{"compound": "stannite Ag₂ZnSnTe₄", "method": "DFT (PBEsol)", "volume [Å³ per atom]": 31.2}
{"compound": "Zr₆Ga₂FeN₃", "space_group": "C2/m", "method": "HSEsol", "volume [Å³ per atom]": 15.6}
{"compound": "Na2CdSnS4", "space_group": "I-4", "method": "DFT (PBEsol)", "volume [Å³ per atom]": 26.3}
{"compound": "La₄AuAl", "space_group": "P4/mmm", "method": "BEEF-vdW", "volume [Å³ per atom]": 30.6}
{"compound": "BaZn3In", "space_group": "I4mm", "method": "DFT (r2SCAN)", "volume [Å³ per atom]": 23.9}
{"compound": "KCdSbCl₆", "space_group": "P312", "system": "(0001) in-plane biaxial strain of -2%", "method": "SevenNet-0+D3(BJ) (machine-learned potential)", "volume [Å³ per atom]": 29.8}
{"compound": "LaCdSi", "space_group": "Cmcm", "method": "r2SCAN+rVV10", "volume [Å³ per atom]": 24.8}
{"compound": "Zn₂Pb₂AsP₂Sb", "space_group": "C2", "method": "HSE03", "volume [Å³ per atom]": 26.9}